interstitial H near the interface of Si3N4 on Si(001), 0.4 Å into the amorphous Si3N4 from interface 1, bonded to 1 N at charge +1, bonded to 1 Si at charge -1 | HSE (remark: one site in one model; shallow levels aren't counted; its depth differs with its charge) | stable charge with the Fermi level at the VBM of Si 1 e | stable charge with the Fermi level at the CBM of Si -1 e
interstitial Si near the interface of SiO2 on Si(001) (model 3), 5.4 Å into Si from interface 1, 4 Si bonds at q = +2, 4 Si bonds at q = -1 | HISS (remark: one site in one model; shallow levels aren't counted; the defect moves or rebonds away from this site; its depth differs with its charge) | stable charge with the Fermi level at the VBM of Si 2 e | stable charge with the Fermi level at the CBM of Si 0.00 e